Simulation summary

We ran optB88-vdW on the L11 NiCu (11-20) surface (6.2 Å film) and found that its γ_surf is 2.52 J/m^2.